- reorganized amorphous Al2O3 surface with F after removal of 3.6 O/nm² and addition of 2 F in place of each, 1.11 nm² supercell: r2SCAN+rVV10 (remark: a rebuilt layer, which a real surface needn't reach; from a provisional projection; one patch of a glass that a learned potential made) average ICOHP of intact back bonds to F and O before modification, for surface Al that bonds to 1 added F -5.19 eV, average ICOHP per intact back bond to F or O on the modified surface, for surface Al coordinated by 1 added F -5.12 eV